ωB97M-V/C-PCM//B3LYP-D4 gives the aqueous cleavage of the Si-N bond of SiF3-NHBH2 (a cluster model of SiBN) by water (helped by H3PO4) (3 further explicit waters, etchant at 1 mol/L, associative path) (remark: this method missed its lab check; the change with temperature is unreliable; ωB97M-V's Si-N barriers are far below those from measured etch rates) a log10 of the reaction rate per bond in 1/s from the Eyring equation at 80 °C with 1 M etchant of -0.7 and a log10 of the reaction rate per bond in 1/s from the Eyring equation at 160 °C with 1 M etchant of -0.2.